Ga2Ge2O7 (C2/m, monoclinic) / PBEsol / hole mass (harmonic mean over directions): 1.878 m_e / shear modulus (Hill average): 56.53 GPa / Young's modulus (Hill average): 151.3 GPa / Poisson's ratio (Hill average): 0.338 / longitudinal speed of sound in a polycrystal: 6.624 km/s
CsGeF3 (R3c, rhombohedral) / LDA / hole mass (harmonic mean over directions): 1.356 m_e
LaYBi2O4Se2 (Amm2, orthorhombic) / LDA / hole mass (harmonic mean over directions): 0.699 m_e
yttrium copper telluride (YCuTe2) (P-3m1, trigonal) / r2SCAN / hole mass (harmonic mean over directions): 0.262 m_e